Computed values

According to r2SCAN+rVV10, Gd<sub>2</sub>S<sub>3</sub> [Pnma] has a formation energy of -2.39 eV/atom.

At the PBEsol+DMFT at 600 K with a fixed double counting, paramagnetic level, Ti3Sb [Pm-3n] (double counting: fixed, kelvin: 600) shows a paramagnet's gap by DMFT of 0.0 eV, a mass enhancement by DMFT of 1.3, an electronic heat capacity coefficient γ by DMFT, per formula unit of 23.1 mJ/(mol K²), a paramagnet's largest lasting local moment along one axis by DMFT of 0.3 μB and a largest instantaneous local moment along one axis by DMFT of 1.70 μB. Measurements on Ti3Sb (A15, Pm-3n) find a band gap of 0 eV (a metal, no gap).

According to r²SCAN, W<sub>2</sub>Ir<sub>3</sub>B<sub>5</sub> [Imm2] has a shear modulus of 196.7 GPa and a Young's modulus of 491 GPa.

At the HSEsol level, Cu3BSe4 [I-42m] shows a density of 5.94 g/cm³.